DFT results

* C₅Ti₆ (C2/m, no. 12), (1 1 0)-oriented surface, 8.7 Å film: hybrid DFT (HSE06) (remark: doubtful: it includes the strain energy of another functional's geometry) surface energy 3.00 J/m2
* InNa₄ScSe₈Y₂ (C2/m, no. 12): DFT-PBEsol directionally averaged hole effective mass (harmonic mean) 0.311 m_e, Na₂YScSe₄–Na₂YInSe₄ mixing energy (P2/m endmembers as reference) 4.783 meV atom⁻¹